Computed values

r²SCAN+rVV10 with HSE06 band edges gives Se-site F in orthorhombic Cd$_2$MgSe$_2$S (space group Cmc2$_1$) (remark: further charges may be stable) a (+1/-1) level relative to the valence band maximum of 1.95 eV and a (+1/-1) level's depth below the conduction band minimum of 0.51 eV. r2SCAN predicts that the triclinic ordered Ba$_{0.5}$Ca$_{0.5}$O$_2$ (001) surface (space group P$\bar{1}$) (outermost layer half a layer of O, subsurface Ba and, on the other side, outermost layer half a layer of O, subsurface CaO$_2$) has an averaged surface energy E$_{surf}$ of 0.66 J/m^2, an offset of occupied surface levels above the VB edge of 0.50 eV and a mean surface stress (f$_{xx}$ + f$_{yy}$)/2 (tension positive) of 0.4 N/m. HSE06 predicts that Ga-site Ca neighboring a Ga-site vacancy in monoclinic Ga$_2$O$_3$ (remark: Ca_Ga–v_Ga(0) can rearrange into a lower defect; Ca_Ga–v_Ga can rearrange into a lower defect) has a (0/-1) level relative to the valence band maximum of 1.67 eV and a (0/-1) level's depth below the conduction band minimum of 2.52 eV. r²SCAN+U gives cubic Co$_4$Cu$_3$CaO$_{12}$ (space group Im$\bar{3}$) (remark: One compound that might be among its lowest competing phases, Cu5Co19O32 (structure by analogy, space group R3m, with 56 atoms in its primitive cell), went uncalculated, so the energy above the hull may be too low) an energy above hull (E$_{hull}$) of 47 meV/atom. r²SCAN with HSE06 band edges predicts that a N-site vacancy in monoclinic KC$_3$O$_4$N$_3$ (space group C2/m) (on the 8j site with fractional coordinates 0.11, 0.26, 0.79) has a zero-phonon transition energy for hole capture by the q = -1 defect of 1.26 eV, a lattice relaxation energy for hole capture by the -1 charge state of 0.45 eV, an average phonon energy for hole capture in charge state -1 of 94 meV, a classical hole capture barrier (q = -1) of 0.36 eV, a peak emission energy E$_{em}$ for hole capture at charge -1 (if radiative) of 0.81 eV and an emission linewidth at 300 K for hole capture by the -1 charge state of 0.50 eV. r²SCAN+rVV10 with HSE06 band edges predicts that a Zn-site vacancy in orthorhombic ZnCd$_2$Te$_2$Se (space group Cmc2$_1$) (remark: further charges may be stable) has a number of unpaired electrons in the 0 charge state of 0.00, a number of unpaired electrons in the -1 charge state of 1 and a number of unpaired electrons in the -2 charge state of 0.00. r²SCAN with HSE06 band edges predicts that H in an interstitial position in monoclinic WMgCa$_2$O$_6$ (space group P2$_1$/c) (remark: further charges may be stable) has a zero-phonon transition energy for hole capture by the q = 0 defect of 3.81 eV, a lattice relaxation energy for hole capture by the 0 charge state of 1.04 eV, an average phonon energy for hole capture in charge state 0 of 81 meV, a lower-bound estimate of the Huang–Rhys parameter S for hole trapping in charge state 0 of 12.9, a classical hole capture barrier (q = 0) of 1.84 eV and a peak emission energy E$_{em}$ for hole capture at charge 0 (if radiative) of 2.77 eV. r2SCAN gives the chalcopyrite SnBeAs$_2$ (101) surface (space group I$\bar{4}$2d) (outermost layer Sn, subsurface As, from the bulk band edges) an electron affinity of 3.99 eV. r²SCAN+rVV10 gives hexagonal Ni$_2$PTe$_2$ (space group P6$_3$/mmc) a calculated E$_{gap}$ of 0.00 eV. r²SCAN with HSE06 band edges gives Al-site Si in tetragonal ordered CuIn$_{0.5}$Al$_{0.5}$S$_2$ (space group I$\bar{4}$2m) (remark: further charges may be stable) a number of unpaired electrons in the +1 charge state of 0.00 and a number of unpaired electrons in the 0 charge state of 1. r²SCAN with HSE06 band edges predicts that Ba-site K in monoclinic Hf$_3$Ba$_2$O$_8$ (space group C2/m) (defect formation energy minimized over growth conditions) has a defect formation energy E^f for a mid-gap Fermi level of -0.65 eV. r2SCAN gives dilute Ge-site B in hexagonal Hf$_5$Ge$_3$ (space group P6$_3$/mcm) a dissolution enthalpy under solute-saturated conditions of 1.62 eV and a relaxation volume ΔV$_{rel}$ of -8.5 Å³ per solute atom. r²SCAN+rVV10 predicts that a self-trapped electron in CsGaSe3 (space group P21/c) has an energy gain of the trapped state over the delocalized state of 0.93 eV, a level depth from the CBM (E$_{CBM}$ − E) of 1.94 eV, an energy cost of the lattice distortion of 1.01 eV and a hopping activation energy E$_a$ of 0.47 eV. r2SCAN gives the (011) surface of Ni2RhS4 (space group Imma) (ending in Ni over 4 S) a work function of 6.07 eV. r2SCAN predicts that the orthorhombic TaLi$_2$O$_3$ (105) surface (space group Immm) (outermost layer Li, subsurface O) has an out-of-plane displacement of outer lithium atoms (positive away from the slab centre) of -0.29 angstrom. HSE06 predicts that an aluminum–oxygen divacancy in rhombohedral AlLaO$_3$ (remark: the host may rearrange around v_Al–v_O(+3)) has a total magnetic moment in charge state +3 of 2 Bohr magnetons. HSE06 gives the orthorhombic NiLa$_2$O$_3$F$_2$ (110) surface (space group Cccm) (outermost layer half a layer of Ni, subsurface F, from the bulk band edges) an electron affinity of 0.74 eV. r²SCAN with HSE06 band edges predicts that O-site C in alpha-Sr$_3$P$_2$O$_8$ (Wyck. 6c, x/a = 0, y/b = 0, z/c = 0.33) (remark: further charges may be stable) has a zero-phonon transition energy for hole capture by the q = -1 defect of 4.18 eV, a lattice relaxation energy for hole capture by the -1 charge state of 1.35 eV, an average phonon energy for hole capture in charge state -1 of 70 meV, a lower-bound estimate of the Huang–Rhys parameter S for hole trapping in charge state -1 of 19.1, a classical hole capture barrier (q = -1) of 1.49 eV and a peak emission energy E$_{em}$ for hole capture at charge -1 (if radiative) of 2.83 eV. r²SCAN+U gives the monoclinic MnMgSi$_2$O$_6$ (010) surface (space group C2/c) (outermost layer MgO$_2$, subsurface MnO$_2$) a calculated band gap energy at the crystal face of 3.31 eV. r2SCAN gives the rhombohedral Al$_7$Au$_3$Dy (01$\bar{1}$2) surface (space group R$\bar{3}$c) (outermost layer Au, subsurface Al and Dy and, on the other side, outermost layer Al, subsurface Al and AuAl) an averaged surface energy E$_{surf}$ of 1.39 J/m^2 and a mean surface stress (f$_{xx}$ + f$_{yy}$)/2 (tension positive) of 1.2 N/m. r²SCAN+rVV10 predicts that Pb and Sn on each other's sites in PbSn3Te4 (space group Cmmm) (charge: 0) has an energy cost of swapping two nearby atoms of -0.01 eV. r²SCAN+rVV10 with HSE06 band edges predicts that Bi-site Cr in trigonal BiI$_3$ (space group P$\bar{3}$1m) (reservoirs: phases into which the host would decompose) has a defect formation energy E^f for a mid-gap Fermi level of 0.27 eV. r²SCAN with HSE06 band edges gives Sr-site Li in tetragonal ordered Sr$_{0.8}$Ca$_{0.2}$O (space group I4/m) (remark: further charges may be stable) a number of unpaired electrons in the +1 charge state of 0.00, a number of unpaired electrons in the 0 charge state of 1 and a number of unpaired electrons in the -1 charge state of 0.00. HSE06 gives O-site C neighboring O-site C in alpha-Al$_2$O$_3$ (remark: C_O–C_O(+8) may not be converged; the host may rearrange around C_O–C_O(+8); C_O(+6) may not be converged; a level of C_O–C_O may be missing) an E$_{bind}$ (> 0 is attractive) for Fermi energy at the valence band edge of -6.62 eV. r²SCAN with HSE06 band edges gives Ca-site Li in rhombohedral Ca$_3$B$_2$O$_6$ (space group R$\bar{3}$c) (remark: further charges may be stable) a (0/-1) level relative to the valence band maximum of 1.56 eV and a (0/-1) level's depth below the conduction band minimum of 5.19 eV. r²SCAN+rVV10 predicts that the tetragonal Al$_2$SiTe (101) surface (space group I$\bar{4}$2d) (outermost layer half a layer of Al, subsurface Te) has a calculated band gap energy at the crystal face of 0.67 eV. r²SCAN+rVV10 predicts that the monoclinic ZnRb$_2$I$_4$ (001) surface (space group P2$_1$/m) (outermost layer Rb, subsurface I, from the bulk band edges) has an electron affinity of 1.79 eV. r²SCAN+rVV10 gives O1-NiO2 (space group P-3m1) a volume of 9.6 Å³ per atom. HSE06 gives Al-site Be neighboring Al-site Ca in wurtzite AlN (space group P6$_3$mc) a (0/-1) level relative to the valence band maximum of 1.09 eV, a (0/-1) level's depth below the conduction band minimum of 4.51 eV, a (-1/-2) level relative to the valence band maximum of 2.10 eV and a (-1/-2) level's depth below the conduction band minimum of 3.50 eV. HSE06 gives a Pr-site vacancy in tetragonal PrOBr (space group P4/nmm) (remark: 4f levels left out) a (+3/+2) level relative to the valence band maximum of 0.55 eV, a (+3/+2) level's depth below the conduction band minimum of 4.97 eV, a (+2/+1) level relative to the valence band maximum of 0.70 eV, a (+2/+1) level's depth below the conduction band minimum of 4.83 eV, a (+1/-1) level relative to the valence band maximum of 1.45 eV and a (+1/-1) level's depth below the conduction band minimum of 4.08 eV. r2SCAN predicts that the (111) surface of pyrite-type SiP2 (space group Pa-3) (ending in half a plane of P over 4 Si) has a work function of 4.86 eV. r2SCAN predicts that C on O's site next to La on Zr's site in monoclinic ZrO2 (space group P21/c) (remark: the host may rearrange around C_O–La_Zr(+5); C_O–La_Zr(+5) may not be converged) has a metastable (+5/+4) level relative to the valence band maximum of 2.26 eV.